compound; space group; method; result
Ti3Nb3Ir2; R32; r2SCAN; "permittivity at 633 nm (ε1) -5.8; permittivity at 633 nm (ε2) 35"
Sr4CrTa3O12; Im-3m; r²SCAN+U; "colour CIELAB (L*) 29; colour CIELAB (a*) -10; colour CIELAB (b*) -15; colour CIELAB (C*) 18"
BaPt(BO3)2; R-3; r2SCAN; volume 12.5 Å³/atom
Mg17CuAl11; Cm; r2SCAN; resistivity times mean free path along worst axis 20.1 ×10⁻¹⁶ Ω m²
BaZn2In; R3m; r2SCAN; "mean Bader charge (Ba) 1.18 e; mean Bader charge (Zn) -0.38 e; mean Bader charge (In) -0.42 e"
RbNaSiS3; P-1; r²SCAN+rVV10; electron effective mass 1.40 m_e
Ti4CuInN2; P-6m2; r2SCAN; resistivity times mean free path along worst axis 30.3 ×10⁻¹⁶ Ω m²
SrMgGa2Al2; P-3m1; r2SCAN; "permittivity at 633 nm (ε1) -6.8; permittivity at 633 nm (ε2) 24"